{"compound": "bare Ru(0001)", "system": "reaction RuO4 → RuO3* + O* at a full inhibitor layer of N,N-dimethylaniline (bound by PhNMe2 → C8H10N* + ½ H2; 1.9 per nm²), 1.57 nm² cell, gas at 10 Pa", "method": "transition-state theory on rev-vdW-DF2//r²SCAN+rVV10", "remark": "not checked against measurements; from a constrained structure, not a true saddle; its electronic state is in doubt; other bonds change too; the inhibitors move aside, over an unknown barrier; with estimated vibrations", "log10 of the net rate per site in s⁻¹, ignoring competing reactions (150 °C)": 4.3, "log10 of the net rate per site in s⁻¹, ignoring competing reactions (250 °C)": 4.3, "log10 of the net rate per site in s⁻¹, ignoring competing reactions (350 °C)": 4.2}
{"compound": "α-quartz SiO2", "space_group": "P3221", "system": "F on O's site next to F on O's site, charge +1, spin 1/2, about C1 symmetry, nucleus: Si with 3 O at 1.59 to 1.60 Å, with the most spin", "method": "HSE06", "remark": "this charge is never the stable one; the isotropic part lacks core polarization", "isotropic ²⁹Si hyperfine coupling a [MHz]": -517, "axial ²⁹Si hyperfine coupling b (A∥ = a + 2b) [MHz]": -36.1}
{"compound": "clean (110) facet of W", "system": "reaction HfCp(NMe2)3 → Hf(C5H5)(NMe2)2* + NMe2* (HfCp(NMe2)3 = (cyclopentadienyl)tris(dimethylamido)hafnium) at a full inhibitor layer of trimethoxy(propyl)silane (bound by Si(nPr)(OMe)3 → SiC5H13O2* + CH2O* + ½ H2; 2.0 per nm²), slab cell with a surface area of 1.48 nm²", "method": "rev-vdW-DF2//r²SCAN+rVV10", "remark": "not checked against measurements; from a constrained structure, not a true saddle; the inhibitors move aside, over an unknown barrier", "transition-state energy (relative to the separated reactants) [eV]": 3.38, "activation barrier (from the adsorbed state) [eV]": 4.20, "shift of the transition-state energy by the inhibitor (inhibited less uninhibited surface, each at its best site) [eV]": 5.76}
{"compound": "bixbyite indium(III) oxide", "system": "substitutional carbon on the indium site, 24d site, coordinated by 6 O at 2.19 Å on average, elemental reservoirs", "method": "HSE06", "remark": "not checked against measurements", "formation energy with Fermi level in mid gap [eV]": 1.99, "most stable charge with Fermi level in mid gap [e]": 1, "formation energy with Fermi level at valence band top (charge +1) [eV]": 0.69}
{"compound": "single Hf dopant replacing a host atom 1.2 Å under the Rh(110) surface", "method": "r²SCAN+rVV10 on rescaled rev-vdW-DF2 geometries", "remark": "the same calculation in rev-vdW-DF2 missed its lab check on pure metals", "substitution energy (Hf taken from solid Hf, Rh returned to solid Rh) [eV]": -3.09, "segregation energy (from the like site 5.2 Å deep, negative if this site is favored) [eV]": -0.42}
{"compound": "SiF₄ adsorbed on RhSi(011) (MnP type, b < a < c setting) with Si termination", "method": "rev-vdW-DF2", "remark": "this method missed its lab check", "adsorption energy (negative if bound) [eV]": -0.23, "formation energy (against HF(g), SiH4(g) and H2(g)) [eV]": -5.38}
{"compound": "H2S adsorbed on fluorinated wurtzite ZnO(0001), with 5.6 bridging F per nm²", "system": "coverage 0.92 per nm², intact", "method": "r²SCAN+rVV10", "remark": "not checked against measurements; the slab has an unscreened polarization field; at best metastable, as a reacted form is lower in r2SCAN+rVV10", "adsorption energy (negative if bound) [eV]": -0.82}
{"compound": "silicon (Si)", "space_group": "No. 227", "system": "ordered alloy formed by replacing 1 out of every 16 Si atoms with Mg, neutral Si₁₅Mg supercell, space group F4̄3m, (111)[112̄] shear, all other stress components relaxed", "method": "GGA-PBEsol", "remark": "not checked against measurements; the functionals may not fail in the same way; earlier instabilities weren't tested; the crystal gives way abruptly", "ideal shear strength (first peak of the true stress) [GPa]": 1.25, "engineering shear strain at the peak stress [%]": 4.8}